According to PBEsol, LaYO3 (lanthanum yttrium oxide) in P3m1, no. 156 (at 10 GPa) has a volume of 13.7 Å³/atom.
At the PBE level, Ba2MnSnO6 in P-3m1, no. 164 shows an energy of formation of -2.14 eV/atom.
At the PBE level, WGeSi in Cmcm (+0.8% uniaxial strain along [100]) (remark: doubtful) shows a density of states within about 0.2 eV of the Fermi level of 0.142 states/eV per atom.
At the PBE level, Pb3WO5BrCl in Cmcm (-3% biaxial strain in the (010) plane) shows a hole mass (harmonic mean over directions) of 0.830 m_e, an energy relative to the unstrained cell of 9.707 meV/atom and a mean in-plane stress, positive in tension of -2.573 GPa.
At the PBE+U level, Rb4CuNiF8 in I4/mcm, no. 140 shows an energy of formation of -2.63 eV/atom.
At the LDA level, Sc4CuAgAl2 in P4/mmm (-2% biaxial strain in the (001) plane) shows a strain normal to the (001) plane of 2.925 %.
At the PBE+D3(BJ) level, TiMoSe4 in P-6m2, no. 187 (+2% uniaxial strain along [0001]) shows a volume of 20.6 Å³/atom.
At the PBEsol level, a sheet of Sn2SSe (+3.2% uniaxial strain in its plane, at right angles to a shortest lattice vector, other dimensions held) shows an ionization energy of 4.62 eV.
At the PBEsol level, ordered Ga0.75Al0.25As in P3m1, no. 156 (+0.5% biaxial strain in the (0001) plane) shows a strain normal to the (0001) plane of -0.217 %.
According to r2SCAN, Fe3Ni3AlSb in Amm2 has a density of states within about 0.2 eV of the Fermi level of 0.741 states/eV per atom, a spin polarisation near the Fermi level of -48.35 % and a largest spin moment on one atom of 2.594 μB.
At the PET-OMat-S (machine-learned potential) level, WHfS4 in P3m1 (remark: doubtful: it includes the strain energy of another functional's geometry) shows an energy of formation of -0.97 eV/atom.
At the PET-OMAD-S (machine-learned potential) level, YSc3Ga3N7 in R3m, no. 160 shows an energy of formation of -1.18 eV/atom.
According to SevenNet-l3i5 (machine-learned potential), TiVMn2B2 in Fmm2 (+1.5% shear strain between [010] and [100]) has an energy relative to the unstrained cell of 1.266 meV/atom and a shear stress of 2.656 GPa.
According to LDA, CuSe in Cmcm has a density of states within about 0.4 eV of the Fermi level of 0.346 states/eV per atom.
According to HSE06, ScAl3N4 in P-43m (on the lattice of GaAl3N4) has a calculated band gap of 4.48 eV.
At the PET-OMat-S (machine-learned potential) level, VRe3P4 in Pmm2, no. 25 shows a lowest optical phonon at the zone centre (negative if imaginary) of 88.87 cm⁻¹.
At the PBE level, ordered PbS0.5Se0.5 in R-3m, no. 166 (+0.5% biaxial strain in the (0001) plane) shows an energy relative to the unstrained cell of 0.340 meV/atom and a mean in-plane stress, positive in tension of 0.378 GPa.
According to r2SCAN, AgCuPdSn in Pmm2, no. 25 has a volume of 16.3 Å³/atom.
According to PBE, Ce2NiZrO6 in Fm-3m has a volume of 12.8 Å³/atom.
At the LAK level, CeZnCuO4 in I4mm, no. 107 shows a density of states within about 0.2 eV of the Fermi level of 0.120 states/eV per atom.
At the PBEsol level, PdAu in Pm-3m, no. 221 shows a density of states within about 0.2 eV of the Fermi level of 0.647 states/eV per atom, a mean Fermi velocity of 4.707 10⁵ m/s, a shear modulus (Hill average) of 37.86 GPa, a Young's modulus (Hill average) of 106.3 GPa, an elastic constant C11 of 192.5 GPa and an elastic constant C12 of 181.2 GPa.
According to MACE-MPA-0+D3(BJ) (machine-learned potential), ordered W0.5Mo0.5Se2 in P-3m1, no. 164 (-1% uniaxial strain along [11-20]) has a volume of 20.4 Å³/atom.
At the PW91 level, TiMo3N4 in P-6m2, no. 187 shows a calculated band gap of 0.00 eV.
According to LDA, NbW2IrO8 in Cmmm, no. 65 (remark: doubtful) has a density of states within about 0.4 eV of the Fermi level of 0.477 states/eV per atom.
According to PET-MAD-S 1.6 (machine-learned potential), monoclinic cobalt monogermanide (+0.8% biaxial strain in the (001) plane) has a volume of 13.1 Å³/atom.
According to LDA, ordered Mg0.75Zn0.25S in Pm-3m, no. 221 has a volume of 16.5 Å³/atom.
According to PET-MAD-S 1.6 (machine-learned potential), cubic gallium phosphide has a Vickers hardness (empirical estimate) of 7.416 GPa, a longitudinal speed of sound in a polycrystal of 5.888 km/s, a transverse speed of sound in a polycrystal of 3.446 km/s and an elastic Debye temperature of 417.6 K. In the lab, it shows a Knoop hardness of 950 kgf/mm² (25 g load, orientation-dependent), a longitudinal speed of sound of 6.32 km/s (298 K), a transverse speed of sound of 3.75 km/s and a Debye temperature of 446 K (300 K).
According to PBEsol, Nb2RuPt in P4/mmm has a volume of 15.6 Å³/atom.
At the LDA level, SnSi2 in I4_1/amd, no. 141 shows an energy of formation of 0.21 eV/atom.
According to PBEsol, MnFe2PtGe2 in P3m1 (on the lattice of MnFe2NiGe2) has a net moment of 0.84 μB/atom.
At the PET-OMat-S (machine-learned potential) level, ordered In0.5Ga0.5Bi in P4/mmm, no. 123 (+4.5% biaxial strain in the (001) plane, other dimensions held) (remark: doubtful: it relaxed to a cell whose proportions differ from the given one's by over 8%) shows an energy relative to the unstrained cell of 26.44 meV/atom and a mean in-plane stress, positive in tension of 2.993 GPa.
According to PBEsol, SnGeSeTe in P4mm has an energy of formation of -0.25 eV/atom.